CaCuGe (space group Pnma) / r2SCAN / ωp: 2.64 eV / rms Fermi velocity ⟨v_F²⟩^(1/2): 4.26 ×10⁵ m/s / λ × ρ0: 34.1 ×10⁻¹⁶ Ω m² / ħω_p,min: 1.54 eV / ωp,max: 3.55 eV / electrical resistivity times electron mean free path (ρ·λ) for transport along the best axis: 19.9 ×10⁻¹⁶ Ω m²
Cl₄F₂K₂Pu (space group C2/m) / r2SCAN+rVV10 / hole effective mass along the b axis: 2.8 m_0 / hole effective mass at 7° from the normal to the ab plane: 15 m_0 / effective mass of holes at 7° to the a-axis: 23 m_0
1T-HfSe2 (space group P-3m1) / r2SCAN+rVV10 / Pugh's ductility index (B/G): 1.41 / speed of sound (longitudinal): 3.05 km s⁻¹ / transverse wave speed cT: 1.84 km s⁻¹ / mean sound velocity vm: 2.03 km s⁻¹ / T_Debye: 206 K / minimum lattice thermal conductivity: 0.44 W/(m K)
Mg₄RhZn₃ intermetallic (space group P4/mmm) / r2SCAN / elastic shear modulus: 33.3 GPa / E: 86.7 GPa / Poisson's ratio σ: 0.30 / theoretical density: 5.02 g/cc / bulk modulus under hydrostatic loading: 72.9 GPa / universal anisotropy index A^U: 7.0
CaMgIr intermetallic (space group Pnma), 193Ir Mössbauer spectroscopy / r2SCAN / Ir isomer shift relative to Ir metal: 1.59 mm/s
Cu4Au3Al4 (space group I4/mmm) / r2SCAN / Cu 3d partial density of states at the Fermi level per eV per Cu atom: 0.052 / Au 5d partial density of states at the Fermi level per eV per Au atom: 0.053 / Al 3p partial density of states at the Fermi level per eV per Al atom: 0.22
CoWTeO6 (space group P21212) / r2SCAN+U+rVV10 shifted to the HSE06 gap / threshold energy for direct absorption of 1 per micrometer: 4.29 eV / calculated absorption onset relative to the band gap: 0.21 eV / threshold energy for direct absorption of 10 per micrometer: 4.57 eV / coefficient of direct absorption for 589 nm light: 0.00 per μm / limiting efficiency of a 0.5-micrometre-thick solar cell based on the direct absorption spectrum: 0.0 %
N₂OZr₂ (space group P1) / r2SCAN / E_f: -2.40 eV atom⁻¹
Ba₃YZn₄ intermetallic (space group P4/mmm) / r2SCAN / imaginary dielectric function ε2 (interband only) at 3 eV: 4.6 / imaginary dielectric function ε2 (interband only) at 5 eV: 3.4
NaAcF4 (space group P4/mmm) / r2SCAN shifted to the HSE06 gap / refractive index n (λ → ∞): 1.47 / ion-clamped dielectric constant: 2.17 / n at 589 nm: 1.48 / long-wavelength birefringence: 0.014 / birefringence at 589 nm: 0.014 / Abbe number Vd: 98
scandium rhodium silicide (ScRh₂Si) (space group Cmcm) / r2SCAN / elastic stiffness constant C11: 230 GPa / elastic stiffness constant C12: 136 GPa / elastic stiffness constant C13: 123 GPa / elastic stiffness constant C22: 253 GPa / elastic stiffness constant C23: 136 GPa / elastic stiffness constant C33: 369 GPa
MnCr2NbO8 (space group Cmmm) / r2SCAN+U / average Bader volume per Mn atom: 6.8 Å3 / average Bader volume per Cr atom: 7.2 Å3 / average Bader volume per Nb atom: 8.8 Å3 / average Bader volume per O atom: 11.5 Å3
C₄H₁₁NO₆P₂ (space group P1̄) / r2SCAN+rVV10 / effective mass of holes at 7° to the a-axis: 2.4 m_0 / hole effective mass at 8° from the normal to the ab plane: 2.8 m_0 / effective mass of holes at 6° to the ac-plane normal: 11 m_0
hafnium zirconium silicide (HfZrSi) (space group P6̄2m) / r2SCAN / real part ε1 of the complex permittivity for 633 nm light: -1.1 / ε2 at 633 nm: 31
YTaNi₂Sn₂ intermetallic (space group Pmn2₁) / r2SCAN / Y 4d electron count per atom (filled states): 2.3 / VBM-referenced center of mass of the occupied Y 4d partial DOS: -2.05 eV / Ta 5d electron count per atom (filled states): 4.0 / VBM-referenced center of mass of the occupied Ta 5d partial DOS: -2.22 eV / Ni 3d electron count per atom (filled states): 8.8 / VBM-referenced center of mass of the occupied Ni 3d partial DOS: -2.10 eV
yttrium tin fluoride (YSnF₇) (space group P2₁), 119Sn Mössbauer spectroscopy / r2SCAN / δ(Sn) relative to CaSnO₃ or SnO₂: -0.40 mm/s / Sn quadrupole splitting: 0.22 mm/s / principal component of the electric field gradient at the tin site: -2.47 ×10²¹ V/m² / (Vxx − Vyy)/Vzz at the Sn site: 0.78
TiCoAl intermetallic (space group Pnma) / r2SCAN / nearest-neighbour bond length d(Ti–Co): 2.30 angstrom / nearest-neighbour bond length d(Co–Al): 2.39 angstrom
LaPa3N6 (space group P21/m) / r2SCAN / mean Bader effective charge QB of La: 1.89 e / mean Bader effective charge QB of Pa: 2.57 e / mean Bader effective charge QB of N: -1.60 e
Ca₆Pt₅Ag intermetallic (space group Cmmm) / r2SCAN / elastic stiffness constant C44: 34.6 GPa / elastic stiffness constant C55: 35.2 GPa / elastic stiffness constant C66: 25.6 GPa
Sc2MnAlC (space group P4/mmm) / r2SCAN / highest spin moment in any atom-centred sphere: 2.95 Bohr magnetons
cesium beryllium hafnium sulfide (Cs₂BeHfS₄) (space group Fddd) / r2SCAN + spin-orbit coupling / r2SCAN-calculated gap including spin-orbit effects: 3.28 eV
potassium barium iron oxide (K₂BaFeO₄) (space group I4̄) / r2SCAN+U / density-of-states mass of conduction electrons: 6.2 m_0 / effective conduction band density of states (300 K): 3.9e+20 per cm³ / splitting between the lowest CB and the next like-spin CB: 0.59 eV / valence-band hole effective mass: 22 m_0 / effective hole mass for density of states calculations: 18 m_0 / hole effective density of states (Nv) at 300 K: 2e+21 per cm³
GaTiV3Se8 (space group R3m) / r2SCAN / Ti local moment: 0.43 Bohr magnetons / V local moment: 1.73 Bohr magnetons
V₂Mo₅Cr intermetallic (space group Pbam) / r2SCAN / magnetic moment: 0.00 μ_B/atom